Simulation summary

Compound; Space group; System; Method; Remark; Result
W2P3; C2/m; neutral O interstitial, 30-atom cell, W-rich; HSE; doubtful: it includes the strain energy of another functional's geometry; formation energy 0.6 eV
Pt4NiCu4; -; slab cut parallel to the (001) plane, thickness t ≈ 7 Å (ordered-cell indices), Ag substitution at the outermost Cu sites; r²SCAN; -; work function 4.9 eV
LiSr4Ta3O12; Im-3m, No. 229; -; mBEEF; -; formation energy -3.2 eV per atom
ZrNiCuAl; P-3m1, No. 164; neutral nickel vacancy (V_Ni), 32 atoms per supercell; HSE; -; density of states within about 0.4 eV of the Fermi level 0.414 states/eV per atom
Ta2Co3Si; P63/mmc, No. 194; -; r²SCAN; -; calculated band gap 0.0 eV
W5Mo3; P4/mmm; (110) surface, 8.9 Å film; GGA-PBEsol; doubtful; density of states within about 0.2 eV of the Fermi level 0.820 states/eV per atom
Ba2In5Ga3; C222, No. 21; aluminum substituting for indium (Al_In) (site 2 of 4), 1 of 15 replaced; PET-MAD-S 1.6 (machine-learned potential); -; substitution energy 0.4 eV
Mg7In2Ga; P3m1, No. 156; neutral magnesium vacancy (V_Mg) (next to 4 In and 6 Mg), 70 atoms per supercell; GGA-PBEsol; -; density of states within about 0.4 eV of the Fermi level 0.375 states/eV per atom